[r²SCAN+rVV10] BS2 (space group P21/c): E_f = -0.5 eV atom⁻¹